When AgAuTe4 (P2/c) is measured, the density is 8.1 g/cm³. r2SCAN+rVV10 gives AgAuTe4 [P2/c] a density of 7.95 g/cm³, an energy above competing phases of -19 meV/atom, a cohesive energy of 2.88 eV/atom and a states at Fermi level of 0.04 per eV per atom.

r2SCAN+rVV10 gives CsAgZrTe₃ [No. 36] a density of 5.92 g/cm³, an energy above competing phases of 25 meV/atom and a cohesive energy of 3.86 eV/atom.

r2SCAN gives CaTi₅O₁₁ [No. 62] a density of 3.75 g/cm³, an energy above competing phases of 1 meV/atom and a cohesive energy of 6.70 eV/atom.

r2SCAN gives Al₂PN [No. 122] a density of 2.80 g/cm³ and a cohesive energy of 4.83 eV/atom.

r2SCAN predicts that FeRh3 [P63/mmc] has a density of 11.25 g/cm³, an energy above competing phases of 20 meV/atom and a states at Fermi level of 0.70 per eV per atom.

r2SCAN predicts that Cu2MgGeSeS3 [Cm] has a density of 4.14 g/cm³, an energy above competing phases of 22 meV/atom and a cohesive energy of 3.78 eV/atom.

r2SCAN+rVV10 predicts that Ba₂YInTe₅ [No. 36] has a density of 5.68 g/cm³, an energy above competing phases of -10 meV/atom and a cohesive energy of 4.23 eV/atom.

As measured, TiSi2 (Cmcm) has a density of 3.85 g/cm³ (C49, X-ray). r2SCAN predicts that C49-TiSi₂ has a density of 4.07 g/cm³, an energy above competing phases of -14 meV/atom, a cohesive energy of 5.21 eV/atom and a states at Fermi level of 0.24 per eV per atom.

r2SCAN+rVV10 predicts that Ba₂ZnSb₂ [No. 72] has a density of 5.46 g/cm³, an energy above competing phases of -58 meV/atom and a cohesive energy of 3.42 eV/atom.

r2SCAN predicts that Y₃Mg₂Cu₃ [No. 63] has a density of 4.84 g/cm³, an energy above competing phases of 49 meV/atom, a cohesive energy of 3.61 eV/atom and a states at Fermi level of 0.78 per eV per atom.

r2SCAN gives BaAl₂O(BO₃)₂ [No. 155] a density of 3.02 g/cm³, an energy above competing phases of 18 meV/atom and a cohesive energy of 6.52 eV/atom.

OFR2 predicts that epsilon1-Cu₃Ge has a density of 8.97 g/cm³ and a states at Fermi level of 0.27 per eV per atom.

r2SCAN+rVV10 predicts that LaGaBiSb [C2221] has a density of 7.83 g/cm³, an energy above competing phases of 14 meV/atom, a cohesive energy of 3.92 eV/atom and a states at Fermi level of 0.17 per eV per atom.

PBEsol gives Nb₄CoSi [No. 124] a density of 8.14 g/cm³, an energy above competing phases of 28 meV/atom and a states at Fermi level of 0.95 per eV per atom.

r2SCAN predicts that Th₅Rh₂ [No. 15] has a density of 11.55 g/cm³, an energy above competing phases of 42 meV/atom, a cohesive energy of 6.34 eV/atom and a states at Fermi level of 1.07 per eV per atom.

r2SCAN predicts that La9Co2In3 [P-3m1] has a density of 6.50 g/cm³, an energy above competing phases of 29 meV/atom, a cohesive energy of 4.05 eV/atom and a states at Fermi level of 0.84 per eV per atom.

r2SCAN predicts that CdRh₂S₄ [No. 227] has a density of 5.59 g/cm³, an energy above competing phases of -8 meV/atom and a cohesive energy of 4.07 eV/atom.

r2SCAN gives FeAl3Si2 [Pbcn] a density of 3.76 g/cm³, an energy above competing phases of 16 meV/atom, a cohesive energy of 4.28 eV/atom and a states at Fermi level of 0.29 per eV per atom.

r2SCAN+U predicts that RaCo₂(PO₄)₂ [No. 147] has a density of 4.30 g/cm³ and an energy above competing phases of 27 meV/atom.

r2SCAN+rVV10 predicts that RbAuS [No. 63] has a density of 6.05 g/cm³, an energy above competing phases of -29 meV/atom and a cohesive energy of 3.43 eV/atom.

r2SCAN gives Mg2Ge3O8 [C2/m] a density of 4.87 g/cm³, an energy above competing phases of 32 meV/atom and a cohesive energy of 5.07 eV/atom.

r2SCAN predicts that BiMg₂O₂(PO₄) [No. 63] has a density of 5.19 g/cm³, an energy above competing phases of -5 meV/atom and a cohesive energy of 5.11 eV/atom.

r2SCAN+rVV10 gives SrAlF₅ [No. 14] a density of 4.00 g/cm³, an energy above competing phases of -19 meV/atom and a cohesive energy of 5.55 eV/atom.

r2SCAN predicts that Gd₃BiO₃ [No. 12] has a density of 8.81 g/cm³, an energy above competing phases of 8 meV/atom and a cohesive energy of 6.23 eV/atom.